Simulation summary

harmonic transition-state theory on RPBE//rev-vdW-DF2 run on CH3C(CH3)N(ads) → CH3C(CH2)N(ads) + H(ads) on the Mo(321) surface finished: log10 of the forward rate constant in s⁻¹ (200 °C) = 8.9, log10 of the forward rate constant in s⁻¹ (300 °C) = 9.5, log10 of the forward rate constant in s⁻¹ (400 °C) = 9.9, log10 of the backward rate constant in s⁻¹ (300 °C, per site at unit coverages) = 4.3
harmonic transition-state theory on r2SCAN+rVV10//rev-vdW-DF2 run on reaction RuCl2(CO)3* + Al* → RuCl(CO)3* + AlCl* on the Ru(0001) surface (remark: the same calculation in rev-vdW-DF2 missed its lab check on barriers) finished: log10 of the forward rate constant in s⁻¹ (200 °C, per site at unit coverages) = 9.2, log10 of the forward rate constant in s⁻¹ (300 °C, per site at unit coverages) = 9.9, log10 of the forward rate constant in s⁻¹ (400 °C, per site at unit coverages) = 10.3, log10 of the backward rate constant in s⁻¹ (300 °C, per site at unit coverages) = 0.7